First-principles data

Within DFT (PBEsol), Mn substituting for Cr in VCr4Al [F-43m] (1 in 16) is found to have a substitution energy E_sub of -0.36 eV.
A (100)-oriented surface of LaPd4Sn2 intermetallic [No. 136] (4.0 Å film) was studied in HSE06 hybrid DFT, where its average DOS within approximately ±0.2 eV of the Fermi level equals 0.591 states/eV per atom.
Cr7Se8 (chromium selenide) [No. 12] was studied in mBEEF, where its average DOS within approximately ±0.4 eV of the Fermi level equals 0.455 states/eV per atom, its degree of spin polarisation around EF equals 9.10 % and its maximum atom-resolved spin moment equals 3.578 μB.
Within r2SCAN-L, Pd5Sn2 intermetallic [No. 15] is found to have an average DOS within approximately ±0.4 eV of the Fermi level of 0.377 states/eV per atom.